DFT results

Compound	Symmetry	Case	Functional	Conduction-band effective mass [m₀]
monoclinic C5FeSe5	C2/c	-1% (100) biaxial strain	r²SCAN+rVV10	3.15